Calculated properties

A neutral vacancy on the S sublattice (V(S)) (next to 4 Cd) in MgCd₃S₃Se (space group Cm) (48-site supercell) was studied in r2SCAN+rVV10, where its calculated widest gap near the Fermi level equals 2.069 eV and its calculated gap between filled and empty levels equals 2.069 eV. Within SOGGA, C15 NbCr2 (space group Fd-3m) is found to have a density of states within about 0.4 eV of the Fermi level of 1.116 states/eV per atom. Within r²SCAN, a La substitutional on Eu (La(Eu)) (site 3 of 3) in B-type europia (1-in-12 replacement) is found to have a density of states within about 0.4 eV of the Fermi level of 0.505 states/eV per atom, a spin polarisation near the Fermi level of 99.98 %, a net spin moment of the cell of 66 μB and a largest spin moment on one atom of 6.058 μB. Within r²SCAN, a B substitutional on C (B(C)) (site 3 of 3) in Ta₆C₃N (space group R3) (1-in-12 replacement) is found to have a substitution energy of 0.44 eV.